{"compound": "TiPtSi2", "space_group": "Pmn21", "system": "(100) surface, 8.0 Å film", "method": "DFT (PBEsol)", "average DOS within approximately ±0.2 eV of the Fermi level [states/eV per atom]": 0.510}
{"compound": "Fe5CoNi4", "system": "(110)-oriented slab, ~8 Å thick ({310} of the parent tetragonal lattice)", "method": "rev-vdW-DF2", "average DOS within approximately ±0.2 eV of the Fermi level [states/eV per atom]": 0.986, "spin polarization near the Fermi level [%]": -57.64, "maximum local spin moment [μ_B]": 2.922}
{"compound": "MgSc2Pt2(100)", "space_group": "P4/mbm", "system": "t_film = 14.9 Å", "method": "hybrid DFT (HSE06)", "remark": "doubtful", "average DOS within approximately ±0.2 eV of the Fermi level [states/eV per atom]": 0.525}
{"compound": "Rh2Ga2Ge(10-10)", "space_group": "P-3m1", "system": "t_film = 7.2 Å", "method": "DFT (PBEsol)", "remark": "doubtful", "average DOS within approximately ±0.2 eV of the Fermi level [states/eV per atom]": 0.499}
{"compound": "FeCo5(10-10)", "space_group": "P-3m1", "system": "t_film = 10.2 Å", "method": "DFT (r2SCAN)", "remark": "doubtful: the cells may differ in a second way, such as a distortion that only some of them made, so their differences needn't come from the stated change", "average DOS within approximately ±0.2 eV of the Fermi level [states/eV per atom]": 0.835, "spin polarization near the Fermi level [%]": -69.04, "maximum local spin moment [μ_B]": 2.834}
{"compound": "TiW3", "space_group": "Fm-3m", "system": "(110) surface, 6.7 Å film", "method": "mBEEF", "average DOS within approximately ±0.2 eV of the Fermi level [states/eV per atom]": 0.987}
{"compound": "TaNb2W8(001)", "space_group": "C2/m", "system": "t_film = 13.7 Å", "method": "DFT (PBEsol)", "average DOS within approximately ±0.2 eV of the Fermi level [states/eV per atom]": 0.744}
{"compound": "Co2Pt2NiAl", "system": "(110)-oriented slab, ca. 8 Å thick, outermost aluminum exchanged for copper", "method": "hybrid DFT (HSE06)", "average DOS within approximately ±0.2 eV of the Fermi level [states/eV per atom]": 0.300, "spin polarization near the Fermi level [%]": -21.76, "maximum local spin moment [μ_B]": 2.538}
{"compound": "TiNb4", "space_group": "C2/m", "system": "(001) surface, 8.3 Å film", "method": "DFT (r2SCAN)", "average DOS within approximately ±0.2 eV of the Fermi level [states/eV per atom]": 1.403}
{"compound": "La2RhSn4(110)", "space_group": "Amm2", "system": "t_film = 4.8 Å", "method": "optB88-vdW", "average DOS within approximately ±0.2 eV of the Fermi level [states/eV per atom]": 0.611}
{"compound": "rutile WO2", "space_group": "P42/mnm", "system": "(101) surface, 9.4 Å film", "method": "DFT (PBEsol)", "average DOS within approximately ±0.2 eV of the Fermi level [states/eV per atom]": 0.190}
{"compound": "Ta8Pt(100)", "space_group": "I4/mmm", "system": "t_film = 14.4 Å", "method": "DFT (r2SCAN)", "average DOS within approximately ±0.2 eV of the Fermi level [states/eV per atom]": 0.871}